First-principles data

- Mg in place of one Nb atom 4.6 Å below the Nb(110) surface: RPBE on rescaled rev-vdW-DF2 geometries (remark: the same calculation in rev-vdW-DF2 missed its lab check on pure metals) substitution energy of Mg for Nb relative to bulk Mg and bulk Nb 0.78 eV
- amorphous indium gallium zinc oxide with an atomic ratio of In:Ga:Zn = 1:1:2, O atom (neighbours Zn at 1.94 Å (which has 4 O), Ga at 1.98 Å (4 O), In at 2.24 Å (5 O), In at 2.32 Å (6 O); 2.32 Å from the defect) at an O vacancy (charge +2; the missing O was bonded to 2 Ga and 1 Zn; nearest metals Ga at 2.1 Å, Zn at 2.4 Å, Zn at 3.1 Å, Ga at 3.2 Å and Zn at 3.5 Å), smeared by 1 eV, energy axis anchored to the peak position measured for ZnO: r2SCAN with a full core hole (remark: not checked against measurements; a learned potential made the glass) maximum cross-section σ_max of the 1st of 2 O K-edge absorption peaks 1.56 Mb, O K-edge absorption cross section at the 2nd of 2 peaks 0.66 Mb
- ML SnS (SnS structure), at +2% strain along the armchair axis with the other axis held, uniform polarization reversal at fixed lattice: LDA (remark: not checked against measurements) polarization switching barrier 7.59 meV per 4-atom cell
- interstitial H in amorphous InGaZnO4 (cooled at 3 K/ps), mean over samples: HSE06 + transition-state theory with r2SCAN prefactors (remark: a learned potential made the glass; the activation energy is too high, to judge by measurements) Ea(D) of the defect (q = +1, 100–400 °C) 1.23 eV